Simulation summary

r2SCAN+rVV10//rev-vdW-DF2 run on MoCl₅(ads) on Si-terminated t-MoSi₂(112) (H precoverage = 7.3 nm⁻²), 1.24 nm² of surface per periodic cell (remark: the same calculation in rev-vdW-DF2 missed its lab check on clean surfaces; the layer rearranges into a higher form than its reference, and a lower one may exist; it may split as it lands; an adsorbed state may be short-lived; it binds differently on the clean surface) finished: coverage-induced change in adsorption energy from the clean surface (positive if weaker) = 0.78 eV
a collision-limit estimate on ωB97M(2)//PBE0-D3(BJ) run on gas-phase reaction SnCl4 → SnCl3 + Cl (remark: not checked against measurements) finished: log10(k∞,max/s⁻¹) at 200 °C = -21.2, log10(k∞,max/s⁻¹) at 300 °C = -14.4, log10(k∞,max/s⁻¹) at 400 °C = -9.7